Calculated properties

Si11C (space group Cm) | GFN1-xTB (tight binding) | density of states N(E) averaged over approximately EF ± 0.4 eV: 0.112 states/eV per atom
ordered Si0.25Ge1.75Mo (space group Pm), biaxially strained by +4.5% in the (001) plane | PBEsol | density of states N(E) averaged over approximately EF ± 0.4 eV: 0.180 states/eV per atom | strain energy per atom: 62.09 meV per atom | average in-plane normal stress (+ tensile, − compressive): 13.38 GPa
W3NbTe8 (space group Pmm2) | r2SCAN | density of states N(E) averaged over approximately EF ± 0.4 eV: 0.322 states/eV per atom
V3Sb7 (space group Im-3m) | revTPSS | density of states N(E) averaged over approximately EF ± 0.4 eV: 0.846 states/eV per atom
MnTh2N3 (space group C2/m) | r2SCAN | density of states N(E) averaged over approximately EF ± 0.4 eV: 0.357 states/eV per atom
ordered MoSe0.25Te1.75 (space group Pm) | optB88-vdW | density of states N(E) averaged over approximately EF ± 0.4 eV: 0.370 states/eV per atom
Ni3GeSi2 (space group Pm), -1% uniaxial deformation along [001] | r2SCAN | density of states N(E) averaged over approximately EF ± 0.4 eV: 0.296 states/eV per atom
CoPtPdMn (space group Pmmm), -1.6% uniaxial strain along [010] | PBE | density of states N(E) averaged over approximately EF ± 0.4 eV: 1.028 states/eV per atom | highest spin magnetic moment among all atomic sites: 3.533 μB | strain energy per atom: 1.573 meV per atom | stress along the uniaxial loading direction (positive for tension): -2.249 GPa
ZrNb3O8 (space group Cm) | PBE | density of states N(E) averaged over approximately EF ± 0.4 eV: 0.391 states/eV per atom
LaRu4P12 (space group Im-3) | LDA | density of states N(E) averaged over approximately EF ± 0.4 eV: 0.226 states/eV per atom
Nb2ZrHfO8 (space group Pm) | r²SCAN+rVV10 (remark: doubtful) | density of states N(E) averaged over approximately EF ± 0.4 eV: 0.438 states/eV per atom
Ti4HfZr3Si8 (space group Pmm2) | PBE | density of states N(E) averaged over approximately EF ± 0.4 eV: 0.575 states/eV per atom
Mn3Co3S8 (space group R-3m) | LDA | density of states N(E) averaged over approximately EF ± 0.4 eV: 0.699 states/eV per atom | DOS spin polarization near EF: -0.01 % | highest spin magnetic moment among all atomic sites: 2.518 μB
Mn2SiO4 (space group Fd-3m) | PBEsol (remark: not the ground state; doubtful) | density of states N(E) averaged over approximately EF ± 0.4 eV: 0.242 states/eV per atom | DOS spin polarization near EF: 45.73 %
ordered CuS0.5Se0.5 (space group P3m1), biaxially strained by -1% in the (100) plane | PBEsol | density of states N(E) averaged over approximately EF ± 0.4 eV: 0.344 states/eV per atom | strain energy per atom: 1.119 meV per atom | average in-plane normal stress (+ tensile, − compressive): -0.944 GPa
Al3In2CuO8 (space group Cm), biaxially strained by +1.6% in the (001) plane | PBE | density of states N(E) averaged over approximately EF ± 0.4 eV: 0.115 states/eV per atom | DOS spin polarization near EF: -23.98 % | highest spin magnetic moment among all atomic sites: 0.100 μB | strain energy per atom: 4.187 meV per atom | average in-plane normal stress (+ tensile, − compressive): 3.812 GPa
NiMn2Se4 (space group Fd-3m) | LDA (remark: doubtful) | density of states N(E) averaged over approximately EF ± 0.4 eV: 0.625 states/eV per atom | DOS spin polarization near EF: 10.34 % | highest spin magnetic moment among all atomic sites: 3.273 μB
PtW3S8 (space group P-6m2) | GFN1-xTB (tight binding) | density of states N(E) averaged over approximately EF ± 0.4 eV: 0.315 states/eV per atom
Ni6FeMn (space group Cmmm), biaxially strained by +3% in the (001) plane | LDA | density of states N(E) averaged over approximately EF ± 0.4 eV: 1.004 states/eV per atom | DOS spin polarization near EF: -16.30 % | highest spin magnetic moment among all atomic sites: 3.082 μB
NbWS2Se2 (space group P3m1) | LDA | density of states N(E) averaged over approximately EF ± 0.4 eV: 0.426 states/eV per atom
AuInV4Se8 (space group F-43m) | PBEsol | density of states N(E) averaged over approximately EF ± 0.4 eV: 0.563 states/eV per atom | DOS spin polarization near EF: 82.97 % | highest spin magnetic moment among all atomic sites: 1.720 μB
ZrWNb2Se8 (space group Imm2) | LAK | density of states N(E) averaged over approximately EF ± 0.4 eV: 0.547 states/eV per atom
chromium(III) vanadate (space group P-42_1m) | PBE | density of states N(E) averaged over approximately EF ± 0.4 eV: 0.379 states/eV per atom | DOS spin polarization near EF: 79.45 % | highest spin magnetic moment among all atomic sites: 2.319 μB [lab value: CrVO4 (CrVO4 type, Cmcm): ordered moment = 2.1 μB (for Cr, neutron diffraction)]
AlTa3C2 MAX phase, -3% uniaxial deformation along [0001] | PBE | density of states N(E) averaged over approximately EF ± 0.4 eV: 0.228 states/eV per atom
Sn8Pd3Au5 (space group P-3m1), biaxially strained by -0.75% in the (0001) plane | r2SCAN | density of states N(E) averaged over approximately EF ± 0.4 eV: 0.346 states/eV per atom | strain energy per atom: 1.033 meV per atom | average in-plane normal stress (+ tensile, − compressive): -1.031 GPa
ordered PtIn1.5Al0.5 (space group Cmmm), biaxially strained by -3% in the (001) plane | PBEsol | density of states N(E) averaged over approximately EF ± 0.4 eV: 0.369 states/eV per atom | average in-plane normal stress (+ tensile, − compressive): -5.307 GPa
Ti8Al4CN3 (space group P2/m), +2% biaxial strain in the (001) plane | PBEsol (remark: doubtful: the average over energy may be far from the value at the Fermi level itself, and can even change the other way) | density of states N(E) averaged over approximately EF ± 0.4 eV: 0.449 states/eV per atom
InAlB2Sb4 (space group P-4m2), biaxially strained by +1% in the (110) plane | r2SCAN | density of states N(E) averaged over approximately EF ± 0.4 eV: 0.103 states/eV per atom
SrGeTeS6 (space group P-31m) | r2SCAN (remark: doubtful) | density of states N(E) averaged over approximately EF ± 0.4 eV: 0.588 states/eV per atom
VTiO4 (space group I-4m2), Imm2 before geometry optimization | r2SCAN | density of states N(E) averaged over approximately EF ± 0.4 eV: 0.409 states/eV per atom | DOS spin polarization near EF: 97.94 % | highest spin magnetic moment among all atomic sites: 1.020 μB
Hf2WSiO8 (space group P3m1), at 8 gigapascals | PBEsol | density of states N(E) averaged over approximately EF ± 0.4 eV: 0.350 states/eV per atom
ordered TiSi0.625Ge0.375 (space group Pm), +1% uniaxial deformation along [010] | LAK | density of states N(E) averaged over approximately EF ± 0.4 eV: 0.636 states/eV per atom